Calculated properties

Cu2CdSnO4 in C2/m, ε_biax = +2% in the (001) plane by PBEsol+U → energy relative to the unstrained cell 6.960 meV/atom, mean in-plane stress, positive in tension 4.184 GPa
BiSbTe3, free-standing 2D crystal, +1.6% equibiaxial in-plane strain by DFT-PBEsol → energy relative to the unstrained cell 3.629 meV/atom, mean in-plane stress, positive in tension 1.105 N/m
Pd3AuCu4 in Pmm2, -3% [001] uniaxial strain by EAM (force field) → energy relative to the unstrained cell 4.778 meV/atom, uniaxial stress, positive in tension -3.965 GPa
Sr3Ti2SnO9 in P4/mmm, -2.4% uniaxial strain along [001] by MACE-MPA-0 (machine-learned potential) → energy relative to the unstrained cell 6.532 meV/atom, uniaxial stress, positive in tension -7.048 GPa
Pd2Na in P6_3/mmc, +2.4% biaxial strain in (0001), no Poisson relaxation by PET-MAD-S 1.6 (machine-learned potential) → energy relative to the unstrained cell 11.79 meV/atom, mean in-plane stress, positive in tension 4.119 GPa
Ti2WMoSi4 in Pm, ε_biax = +2% in the (001) plane by PET-MAD-S 1.6 (machine-learned potential) (remark: doubtful: it relaxed to a cell whose proportions differ from the given one's by over 8%) → energy relative to the unstrained cell 11.17 meV/atom, mean in-plane stress, positive in tension 5.959 GPa
Sn2Pt2S7Se in P3m1, ε_biax = -2.25% in the (0001) plane by PET-OMAD-S+D3(BJ) (machine-learned potential) (remark: doubtful: it relaxed to a cell whose proportions differ from the given one's by over 8%) → energy relative to the unstrained cell 9.133 meV/atom, mean in-plane stress, positive in tension -3.541 GPa
tetragonal PbTiO3 in P4mm, +1.2% biaxial strain in the (100) plane by PET-MAD-S 1.6 (machine-learned potential) → energy relative to the unstrained cell 1.388 meV/atom, mean in-plane stress, positive in tension 1.380 GPa
ordered Mg0.25Zn0.75O in Cm, +3% [001] uniaxial strain by DFT-PBE → energy relative to the unstrained cell 4.020 meV/atom, uniaxial stress, positive in tension 3.642 GPa
Na2TiWO6 in R3, -0.5% [11-20] uniaxial strain by SevenNet-l3i5 (machine-learned potential) → energy relative to the unstrained cell 0.158 meV/atom, uniaxial stress, positive in tension -0.879 GPa
InGaPAs in P3m1, ε_biax = +1% in the (0001) plane by r²SCAN+D3(BJ) → energy relative to the unstrained cell 2.229 meV/atom, mean in-plane stress, positive in tension 1.505 GPa
SiO2 in Pna21, +1.6% uniaxial strain along [001] by optB88-vdW → energy relative to the unstrained cell 0.767 meV/atom, uniaxial stress, positive in tension 1.194 GPa
breithauptite (NiSb), ε_biax = +2% in the (0001) plane by PET-MAD-S 1.6 (machine-learned potential) → energy relative to the unstrained cell 7.165 meV/atom, mean in-plane stress, positive in tension 3.404 GPa
Pb3Zr2TiO9 in Cm, +2.25% [001] uniaxial strain by CHGNet 0.3.0+D3(BJ) (machine-learned potential) → energy relative to the unstrained cell 2.278 meV/atom, uniaxial stress, positive in tension 2.409 GPa
SnPbSeTe in P2_1/m, ε_biax = +1.2% in the (100) plane by PET-OMAD-S (machine-learned potential) → energy relative to the unstrained cell 1.981 meV/atom, mean in-plane stress, positive in tension 0.893 GPa
ScAlO3 in C2/m, -1% [010] uniaxial strain by rigid-ion Morse (force field) → energy relative to the unstrained cell 0.866 meV/atom, uniaxial stress, positive in tension -2.707 GPa